crystal & space group & theory & net moment [μB per atom] \\
\hline
orthorhombic LiVPO₄ & Cmcm, #63 & r²SCAN+U & 0.00 \\
triclinic C₁₂H₁₄Cu₃N₁₆O₆ & P1̄, #2 & r²SCAN+rVV10 & 0.06 \\